Calculated properties

| formula | space group | case | theory | remark | result |
|---|---|---|---|---|---|
| Mo3Al2C | P4_132, #213 | Tl-for-Al substitution (Tl_Al), 1/8 substitution | r2SCAN-L | doubtful: it includes the strain energy of another functional's geometry | substitution energy 2.26 eV |
| BaLaTe2 | P4/mmm, #123 | S-for-Te substitution (S_Te) (next to 4 Ba and 2 La), 1/16 substitution | HSE06 | - | substitution energy -0.52 eV |
| ordered MnAl2.5Ga0.5 | Pnnm, #58 | - | PBEsol | - | net moment 0.25 μB/atom |
| MnIr3 | Pm-3m | - | SOGGA | - | net moment 0.48 μB/atom |
| CaAl2O4 | P2_1/m, #11 | - | PBEsol | doubtful | hole mass (harmonic mean over directions) 1.143 m_e |
| Mg5YAg6 | P2/m | (001) surface, 21.3 Å film | optB86b-vdW | - | work function 4.20 eV |
| Zr3Ti2Ag | P4/mmm | (110) surface, 8.7 Å film | r²SCAN | - | work function 3.89 eV |
| tetragonal CsO2 | I4/mmm | neutral O vacancy, 24-atom cell, Cs-rich | PBEsol | - | defect formation energy 0.52 eV |